When the crystalline TaZrN2/amorphous ZrO2 interface, with 4.5 interfacial O atoms per nm² is calculated with r²SCAN (remark: a learned potential made the glass; this method failed its lab check), the effective workfunction Φ_eff is 4.086 eV.

When the largely disordered Zr3La/amorphous HfSiO4 interface, with 4.5 interfacial O atoms per nm² is calculated with r²SCAN (remark: a learned potential made the glass; this method failed its lab check), the effective workfunction Φ_eff is 3.552 eV.

When the crystalline Cu3Ta/amorphous HfSiO4 interface is calculated with r²SCAN (remark: a learned potential made the glass; this method failed its lab check), the effective workfunction Φ_eff is 4.128 eV.

We ran r²SCAN on BaCr on amorphous ZrO2 (remark: a learned potential made the glass; this method failed a lab check: effective work function on HfO₂) and found that its effective workfunction Φ_eff is 3.565 eV.

When the crystalline TiZrN2/amorphous Al2O3 interface is calculated with r²SCAN (remark: a learned potential made the glass; this method failed its lab check), the effective workfunction Φ_eff is 3.382 eV.

We ran r²SCAN on the crystalline VZrN2/amorphous HfSiO4 interface (remark: a learned potential made the glass; this method failed its lab check) and found that its effective workfunction Φ_eff is 3.803 eV.

We ran r²SCAN on the crystalline TiW/amorphous ZrO2 interface (remark: a learned potential made the glass; this method failed its lab check) and found that its effective workfunction Φ_eff is 3.727 eV.

We ran r²SCAN on the Sb/amorphous Al2O3 interface (remark: a learned potential made the glass; this method failed a lab check: effective work function on HfO₂) and found that its effective workfunction Φ_eff is 4.403 eV.

When crystalline Hf3WC4 on amorphous ZrO2 is calculated with r²SCAN (remark: a learned potential made the glass; this method failed its lab check), the effective workfunction Φ_eff is 3.957 eV.

When Ir3W on amorphous Al2O3 is calculated with r²SCAN (remark: a learned potential made the glass; this method failed a lab check: effective work function on HfO₂), the effective workfunction Φ_eff is 4.689 eV.

When the largely disordered MgPt/amorphous Al2O3 interface, with 4.5 interfacial O atoms per nm² is calculated with r²SCAN (remark: a learned potential made the glass; this method failed its lab check), the effective workfunction Φ_eff is 4.543 eV.

We ran r²SCAN on the AlZr/amorphous Al2O3 interface (remark: a learned potential made the glass; this method failed a lab check: effective work function on HfO₂) and found that its effective workfunction Φ_eff is 3.731 eV.

We ran r²SCAN on the largely disordered VZr/amorphous ZrO2 interface, with 4.5 interfacial O atoms per nm² (remark: a learned potential made the glass; this method failed its lab check) and found that its effective workfunction Φ_eff is 3.674 eV.

We ran r²SCAN on the largely disordered Cd3Ca/amorphous Al2O3 interface, with 2 interfacial O atoms per nm² (remark: a learned potential made the glass; this method failed its lab check) and found that its effective workfunction Φ_eff is 3.733 eV.

When the Ta3Cd/amorphous HfO2 interface is calculated with r²SCAN (remark: a learned potential made the glass; this method failed a lab check: effective work function on HfO₂), the effective workfunction Φ_eff is 3.724 eV.

When the crystalline AgIr/amorphous ZrO2 interface, with 7 interfacial O atoms per nm² is calculated with r²SCAN (remark: a learned potential made the glass; this method failed its lab check), the effective workfunction Φ_eff is 5.908 eV.

When crystalline CrMo on amorphous Al2O3 with 2 O/nm² between them is calculated with r²SCAN (remark: a learned potential made the glass; this method failed its lab check), the effective workfunction Φ_eff is 4.212 eV.

When crystalline Ta3HfN4 on amorphous ZrO2 with 4.5 O/nm² between them is calculated with r²SCAN (remark: a learned potential made the glass; this method failed its lab check), the effective workfunction Φ_eff is 4.105 eV.

We ran r²SCAN on the Nb3Ta/amorphous ZrO2 interface (remark: a learned potential made the glass; this method failed a lab check: effective work function on HfO₂) and found that its effective workfunction Φ_eff is 3.926 eV.

When the crystalline NbC/amorphous ZrO2 interface, with 7 interfacial O atoms per nm² is calculated with r²SCAN (remark: a learned potential made the glass; this method failed its lab check), the effective workfunction Φ_eff is 4.048 eV.

When the crystalline TiAlN2/amorphous Al2O3 interface, with 7 interfacial O atoms per nm² is calculated with r²SCAN (remark: a learned potential made the glass; this method failed its lab check), the effective workfunction Φ_eff is 6.490 eV.

We ran r²SCAN on the W3Hf/amorphous HfO2 interface (remark: a learned potential made the glass; this method failed a lab check: effective work function on HfO₂) and found that its effective workfunction Φ_eff is 3.663 eV.

When the Ca3W/amorphous Al2O3 interface is calculated with r²SCAN (remark: a learned potential made the glass; this method failed a lab check: effective work function on HfO₂), the effective workfunction Φ_eff is 3.262 eV.

When the crystalline IrTa/amorphous Al2O3 interface, with 4.5 interfacial O atoms per nm² is calculated with r²SCAN (remark: a learned potential made the glass; this method failed its lab check), the effective workfunction Φ_eff is 4.957 eV.

We ran r²SCAN on the Sn3Pt/amorphous SiO2 interface (remark: a learned potential made the glass) and found that its effective workfunction Φ_eff is 4.267 eV, its work function of the metal surface exposed by separating the interface is 4.264 eV and its unrelaxed W_sep is 0.057 J/m^2.

We ran r²SCAN on the crystalline WN/amorphous HfO2 interface (remark: a learned potential made the glass; this method failed its lab check) and found that its effective workfunction Φ_eff is 4.030 eV.

We ran r²SCAN on the largely disordered La3Ir/amorphous Al2O3 interface, with 2 interfacial O atoms per nm² (remark: a learned potential made the glass; this method failed its lab check) and found that its effective workfunction Φ_eff is 3.060 eV.

When crystalline Ag3Nb on amorphous Al2O3 with 4.5 O/nm² between them is calculated with r²SCAN (remark: a learned potential made the glass; this method failed its lab check), the effective workfunction Φ_eff is 4.937 eV.

We ran r²SCAN on the Mo3Pb/amorphous Al2O3 interface (remark: a learned potential made the glass; this method failed a lab check: effective work function on HfO₂) and found that its effective workfunction Φ_eff is 4.086 eV.

We ran r²SCAN on the crystalline AuW/amorphous Al2O3 interface, with 4.5 interfacial O atoms per nm² (remark: a learned potential made the glass; this method failed its lab check) and found that its effective workfunction Φ_eff is 5.061 eV.

When the largely disordered CuTi/amorphous ZrO2 interface, with 4.5 interfacial O atoms per nm² is calculated with r²SCAN (remark: a learned potential made the glass; this method failed its lab check), the effective workfunction Φ_eff is 3.735 eV.

When crystalline HfWN2 on amorphous HfO2 is calculated with r²SCAN (remark: a learned potential made the glass; this method failed its lab check), the effective workfunction Φ_eff is 4.422 eV.